Calculated properties

Hg$_2$Zn$_3$S$_5$ (R3m, #160) by GW (G0W0 from r2SCAN) → calculated band gap 1.49 eV
Na$_2$HgBr$_4$ (Cmmm, #65) by SCAN → calculated band gap 2.20 eV